## Ag3Pd3Cd2 (#69)
MS2 results
remark: doubtful: it includes the strain energy of another functional's geometry
ΔH_mix relative to Ag3Cd (Pm-3m) and Pd3Cd (Pm-3m): -78.05 meV per atom

## Ag2PdCd (#123)
RPA@r²SCAN results
remark: doubtful: the cell and its end members may not have kept one structure
ΔH_mix relative to Ag3Cd (Pm-3m) and Pd3Cd (Pm-3m): -77.44 meV per atom